First-principles data

tetragonal Li4OI2 (space group I4/mmm, tetragonal) by MACE-MPA-0+D3(BJ) (machine-learned potential) → volume 18.0 Å³ per atom